Within r2SCAN+rVV10, a Pb substitutional on Mn in monoclinic Ac₂MnNiO₆ (C2/m) (1/4 substitution) is found to have a net spin magnetization integrated over the cell of 17 Bohr magnetons and a maximum local spin moment of 2.826 Bohr magnetons.
orthorhombic SrSnO₃ (C222₁) was studied in DFT-HSE06, where its calculated largest eigenvalue gap in the neighborhood of the Fermi level equals 3.776 eV and its calculated gap between the highest occupied and lowest unoccupied levels equals 3.776 eV. Experiment gives SrSnO3 (Pnma) a band gap of 4.16 eV.